{"formula": "Ag3Au2Ba3", "sg": "Cmcm, #63", "xc": "DFT (r2SCAN)", "worst-axis ρ0λ [×10⁻¹⁶ Ω m²]": 36.9}